crystal, space group, case, method, remark, result
cubic MgO (magnesium oxide), Fm-3m, "Se_O center, neutral charge state, defect density 1×10²⁰ cm⁻³", PBEsol (partly with r²SCAN force constants) + T-matrix and Boltzmann transport, the same calculation in r2SCAN missed its lab check, lattice thermal conductivity at 300 K (free paths limited by boundaries to 20 nm) 15.0 W/(m K); lattice thermal conductivity at 300 K (free paths limited by boundaries to 100 nm) 22.3 W/(m K); lattice thermal conductivity at 300 K (free paths limited by boundaries to 1000 nm) 29.5 W/(m K)
CHCHC on a C54 TiSi2(131) surface terminated by both Si and Ti atoms (indexed with a < b < c), -, -, rev-vdW-DF2, -, shortest bond from adsorbate C to surface Ti 2.00 Å; shortest bond from adsorbate C to surface Si 1.86 Å; longest C-C bond length within the adsorbate 1.44 Å; C-H bond length within the adsorbate 1.10 Å